First-principles data

Zn2Si5P4H4 in I-42d was studied in r2SCANh, where its calculated minimum direct energy gap equals 0.84 eV and its mass density equals 2.72 g/cc.